Simulation summary

With DFT (PBEsol), we obtain for antimony substituting for calcium (SbCa) in Ba₂CaSeO₆ in Fm3̄m (1 out of 4) (remark: doubtful) a net μ_spin per cell of 0.352 Bohr magnetons and a maximum local spin moment of 0.021 Bohr magnetons.

With DFT (PBEsol), we obtain for a neutral rhodium-site vacancy (VRh) in AgRhGeS₄ in Imma (supercell size: 28 atoms) (remark: doubtful) a net μ_spin per cell of 0.318 Bohr magnetons and a maximum local spin moment of 0.045 Bohr magnetons.

Calculations on calcium substituting for lanthanum (CaLa) (8-fold site) in LaTaN₂O in Pmc2₁ (1 out of 8) with r2SCAN+D3(BJ) yield a net μ_spin per cell of 1 Bohr magnetons and a maximum local spin moment of 0.173 Bohr magnetons.

With r2SCAN+D3(BJ), we obtain for C substituting for N in Zn2GeSiN4 in I-42m (1 in 16) (remark: doubtful) a net μ_spin per cell of 1 Bohr magnetons and a maximum local spin moment of 0.387 Bohr magnetons.

Calculations on lead substituting for thallium (Pb_Tl) in Cs₂TlVSe₄ in I4̄2m (1 out of 4) with TASK yield a net μ_spin per cell of 1 Bohr magnetons and a maximum local spin moment of 0.954 Bohr magnetons.

Calculations on copper substituting for iron (CuFe) in K₂FeGeTe₄ in I4̄2m (1 out of 4) with DFT (PBEsol) yield a net μ_spin per cell of 13 Bohr magnetons and a maximum local spin moment of 3.305 Bohr magnetons.

Calculations on the neutral copper interstitial (Cuᵢ) in Gd₃AlO₆ in Cmc2₁ (supercell size: 40 atoms) with MS-PBEl yield a net μ_spin per cell of 85 Bohr magnetons and a maximum local spin moment of 6.914 Bohr magnetons.

Calculations on antimony substituting for sulfur (SbS) (site 1 of 5) in Mo₄S₅Se₃ in P3m1 (Sb doping level: 6.67%) with vdW-DF-cx (remark: doubtful) yield a net μ_spin per cell of 0.208 Bohr magnetons and a maximum local spin moment of 0.049 Bohr magnetons.